First-principles data

PET-MAD-S 1.6 (machine-learned potential) predicts that orthorhombic CaYAu2Ga4 (Amm2, no. 38) has a bulk modulus B of 84 GPa.

PBEsol gives PdAuSn (F-43m) a DOS within ~0.2 eV of E_F of 0.475 states/eV per atom, a mean Fermi velocity ⟨v_F⟩ of 9.287 10⁵ m/s, a stiffness matrix element C11 of 104.6 GPa, a stiffness matrix element C12 of 122.8 GPa and a stiffness matrix element C44 of -16.48 GPa.

PBEsol+SOC gives cubic MnCo2Pb (Fm-3m, no. 225) (-0.75% uniaxial deformation along [001]) a net magnetization of 1.3 μB per atom.

PBEsol predicts that orthorhombic CoFe2 (Cmcm, no. 63) (remark: doubtful) has a mass density of 9.298 g/cc, a mean distance to the closest neighbouring atom of 2.419 angstrom, an a-axis lattice constant of 3.429 angstrom, a lattice parameter b of 10.41 angstrom, a lattice parameter c of 3.414 angstrom and a mean Fe-site bond distance (CN = 12) of 2.431 angstrom.